Computed values

According to rev-vdW-DF2, the reaction SiCH3* + H* → CH4* + Si* on Mo/Si-terminated tetragonal MoSi2(110) (remark: not checked against measurements) has a reaction energy with each species adsorbed separately of 0.01 eV.